At the HSE06 on r2SCAN geometries level, an O atom (neighbours Ga at 1.77 Å (which has 3 O), Ga at 1.88 Å (5 O), Zn at 2.00 Å (4 O); 3.02 Å from the defect) at an O vacancy (charge +1; the missing O was bonded to 2 Ga and 1 Zn; nearest metals Ga at 1.8 Å, Ga at 1.8 Å, Zn at 2.4 Å, Ga at 3.9 Å and In at 3.9 Å) in glassy InGaZnO₄ (remark: not checked against measurements; a learned potential made the glass; this form is never the stable one in HSE06) shows a contact hyperfine parameter for O-17 of -24.5 MHz, a ¹⁷O hyperfine principal value (smallest in magnitude) of -11.7 MHz, an intermediate-magnitude ¹⁷O A-tensor principal component of -12.0 MHz and a ¹⁷O hyperfine principal value (largest in magnitude) of -49.9 MHz.